Calculated properties

| Formula | Symmetry | Case | Method | Remark | Distance from Ge to Sb (the 3 nearest Sb among the neighbors of Ge and of its starting site) [Å] | Stretching force constant between Ge and Sb (the 3 nearest Sb among the neighbors of Ge and of its starting site) [eV/Å²] | Distance from Ge to Al (the 3 nearest Al among the neighbors of Ge and of its starting site) [Å] | Stretching force constant between Ge and Al (the 3 nearest Al among the neighbors of Ge and of its starting site) [eV/Å²] | Distance from Ge to Sb (the 4th nearest Sb among the neighbors of Ge and of its starting site) [Å] | Stretching force constant between Ge and Sb (the 4th nearest Sb among the neighbors of Ge and of its starting site) [eV/Å²] |
|---|---|---|---|---|---|---|---|---|---|---|
| aluminum antimonide | F-43m | substitutional Ge on the Al site, q = -1, Ge displaced from the lattice site on relaxation, similar to a vacancy–interstitial complex | PBEsol | from a small supercell, whose images affect the defect strongly | 2.71 | 4.8 | 3.12 | 0.7 | 4.04 | 0.2 |